When a sheet of WMoS4 (+4% biaxial strain in its plane) is calculated with PBEsol, the strain energy E$_s$ is 46.12 meV atom⁻¹ and the average in-plane stress (tensile positive) is 6.145 N/m.